Simulation summary

hexagonal gallium nitride, Ca substitutional on Ga complexed with a F substitutional on N (Ca_Ga–F_N), net charge +1 e by r2SCAN → q_Bader(Ga) averaged over 2 atoms 3.5 Å from the defect center 1.61 e, q_Bader(N) averaged over 2 atoms 3.6 Å from the defect center -1.61 e, q_Bader(N) averaged over 2 atoms 3.8 Å from the defect center -1.60 e